amorphous-phase InGaZnO4, Zn atom (neighbours O at 2.07, 2.08, 2.11, 2.16 and 2.16 Å; nearest metal Zn at 2.71 Å; 3.2 Å from the defect) at interstitial H (charge +1; as a hydroxyl; nearest metals Zn at 2.4 Å, In at 2.7 Å, In at 2.9 Å, Zn at 2.9 Å and In at 2.9 Å) by HSE06 ΔSCF on r2SCAN geometries (remark: not checked against measurements; a learned potential made the glass; includes a lasting rearrangement of the glass; without the cell's charged background, about 0.2 eV higher per unit of positive charge) -> Zn 2p core-level binding energy shift relative to the Zn average in the defect-free film 0.27 eV